formula	symmetry	system	method	remark	result
SiGe:V (F-43m, N_V = 7.3×10²⁰ cm⁻³, 3.12% of Ge sites)	-	neutral dopants arranged periodically in an ordered alloy, fixed undoped r2SCAN cell, without spin-orbit interaction	TASK on r²SCAN geometries	not checked against measurements; the conduction band edge is ill-defined	shift on doping of the lowest level into which the conduction band edge splits (majority spin) -0.048 eV; spectral weight of the lowest level into which the conduction band edge splits (majority spin) 31 %; shift on doping of the second-lowest level into which the conduction band edge splits (majority spin) 0.234 eV; spectral weight of the second-lowest level into which the conduction band edge splits (majority spin) 58 %
the product complex of the gas-phase ligand exchange NiCl2 + Al(N(CH3)2)3 → Ni(N(CH3)2)Cl + Al(N(CH3)2)2Cl	-	triplet	ωB97M-V//ωB97X-D3(BJ) (ωB97X-V for some structures)	not checked against measurements	enthalpy at 298 K relative to the separated reactants -240.5 kJ/mol
reaction C6H6* → cyclo[CCHCHCHCHCH]* + H* on Ru/Si-terminated CsCl-type RuSi(110) precovered with 14.4 Si per nm²	-	supercell area of 0.97 nm²	RPBE//rev-vdW-DF2	-	energy of the transition state relative to the gas-phase reactant 1.58 eV
Mg3CdTe4	P-43m	interstitial Au, an ordered alloy, with the pure elements as reservoirs	r²SCAN+rVV10 with HSE06 band edges	a lower state may be missing; not checked against measurements	formation energy with Fermi level in mid gap 1.16 eV; most stable charge with Fermi level in mid gap 1 e
amorphous In-Zn-O with In:Zn = 2:1	-	O atom (of a hydroxyl; neighbours Zn at 2.05 Å (which has 5 O), In at 2.20 Å (6 O); H at 0.969 Å; 0.97 Å from the defect) at interstitial H (charge +1; as a hydroxyl; nearest metals Zn at 2.4 Å, In at 2.6 Å, In at 2.8 Å, In at 2.8 Å and In at 3.4 Å), broadened by 1 eV, energy scale aligned to the experimental peak of ZnO	r²SCAN with half a core hole	such values missed their lab check; a learned potential made the glass; includes a lasting rearrangement of the glass	onset of the O K-edge absorption (where the cross-section reaches 0.25 Mb) 532.65 eV; centroid of the O K-edge absorption (over 528 to 548 eV) 539.60 eV; peak energy of the O K-edge absorption (1st of 3 peaks) 535.4 eV; peak energy of the O K-edge absorption (2nd of 3 peaks) 537.9 eV; peak energy of the O K-edge absorption (3rd of 3 peaks) 540.2 eV
Ga2O3 in the amorphous phase	-	O atom (bonded to 3 Ga; 2.98 Å from the defect) at interstitial H (charge -1; as H on metal; nearest metals Ga at 1.7 Å, Ga at 1.8 Å, Ga at 2.6 Å, Ga at 2.9 Å and Ga at 3.2 Å)	r²SCAN	not checked against measurements; a learned potential made the glass; usually not the lowest form at this charge; without the cell's charged background, about 0.2 eV higher per unit of positive charge; with the core hole its sign may differ	initial-state O 1s binding-energy shift (relative to its element's mean in the defect-free film) 0.05 eV; initial-state O 1s binding-energy shift (relative to the same atom without the defect) -0.41 eV
the reaction RhCl(PF3)2* + Al(CH3)2* → Al(CH3)2Cl* + Rh(PF3)2* on Rh(100)	-	-	RPBE//rev-vdW-DF2	a bond is so stretched that an adsorbate may be little more than its pieces	activation barrier from the separately adsorbed reactants 0.17 eV
all-amorphous SiO2-on-InGaZnO4 stack	-	O atom (bonded to 1 H at 0.97 Å and 2 In at 2.09 to 2.13 Å; bonded to the added H; 0.9 Å into the amorphous InGaZnO4 from the interface) at a Ga vacancy with added 2 H (charge +1; 2.1 Å into the amorphous InGaZnO4 from the interface) in a stack	PBEsol ΔSCF on HSE06 geometries	atoms' shifts narrowly missed their lab check; one small model of the interface; includes a wider rearrangement of the stack; an unsure alignment; atoms move off their sites	core-level O 1s binding-energy shift (relative to the mean line inside the amorphous InGaZnO4 without the defect) 1.23 eV; initial-state part of the O 1s shift (relative to the mean line inside the amorphous InGaZnO4 without the defect) 0.36 eV; final-state (screening) part of the O 1s shift (relative to the mean line inside the amorphous InGaZnO4 without the defect) 0.87 eV
clean Mo(110) surface	-	band of the C-H stretch of CH bonded to two C and two Mo (4 modes per cell) at the reacting site before the step C5H5* → C5H4* + H* (earlier: Cp is adsorbed alone), 1.1 nm² surface cell	r²SCAN+rVV10	such values missed their lab check in r2SCAN+rVV10	harmonic wavenumber of the band's lowest mode 3115 cm-1; harmonic wavenumber of the band's highest mode 3134 cm-1
gaseous GaMe2(GeH3)	-	name: (germyl)dimethylgallium	G0W0@ωB97X-D3(BJ)//ωB97X-D3(BJ)	not checked against measurements	binding energy of occupied level 8 (counted from the highest, with levels of like energy grouped) 25.7 eV
amorphous mixed oxide of indium, gallium and zinc in the atomic proportions 3:2:1	-	O atom (bonded to 2 In and 1 Ga; 3.86 Å from the defect) at an O vacancy (charge +2; the missing O was bonded to 1 In and 2 Ga; nearest metals Ga at 1.9 Å, Ga at 2.1 Å, In at 2.1 Å, In at 3.3 Å and Ga at 3.5 Å)	r²SCAN	not checked against measurements; a learned potential made the glass; includes a lasting rearrangement of the glass; without the cell's charged background, about 0.2 eV higher per unit of positive charge; with the core hole its sign may differ	initial-state O 1s binding-energy shift (relative to its element's mean in the defect-free film) -0.18 eV; initial-state O 1s binding-energy shift (relative to the same atom without the defect) 0.62 eV
α-cristobalite SiO2(101) with 4.9 F per nm²	-	surface Si atom (bonded to F and 3 O, and to N of the adsorbate; 1.2 Å below the adsorbate-free surface's top heavy atom) beside intact adsorbed Sn(NMe2)4, coverage 0.61 per nm²	PBEsol ΔSCF on r²SCAN+rVV10 geometries	its lab check passed, but had no case like this	core-level Si 2p3/2 binding energy (from the vacuum level of the adsorbate-free surface, calibrated to one measured line) 109.08 eV; core-level Si 2p3/2 binding-energy shift (relative to the substrate's own line) -0.42 eV